Calculated properties

Formula, Space group, Method, Computed widest gap near the Fermi level [eV], Computed gap between filled and empty levels [eV]
La3CuO6, Cmc21, BEEF-vdW, 3.102, 0.303